| formula | system | functional | remark | result |
|---|---|---|---|---|
| amorphous Ga-Zn oxide (Ga:Zn = 1:5) | O atom (bonded to 4 Zn; 2.70 Å from the defect) at interstitial H (charge +1; as a hydroxyl; nearest metals Zn at 2.3 Å, Zn at 2.5 Å, Zn at 2.5 Å, Zn at 2.6 Å and Zn at 2.7 Å) | LAK on r²SCAN geometries | such values missed their lab check; a learned potential made the glass | electric quadrupole coupling constant C_Q of the O-17 nucleus -1.03 MHz |
| N at the Σ9 (114)[1-10] symmetric tilt grain boundary in bcc W | interstitially segregated, 4.69 solute atoms per square nanometre | PBEsol + Landauer transport | the same calculation in r2SCAN missed its lab check on pure metals' clean boundaries; the solute changed the boundary's structure; the functionals differ widely on the added resistance; may not be converged | ΔγGB (specific resistance change from the clean GB) 0.31 fΩ m²; resistance-area product 1.53 fΩ m²; mean reflection coefficient for electrons 59.3 %; Landauer conductance divided by cross-sectional area 0.3869 ×10¹⁵ S/m² |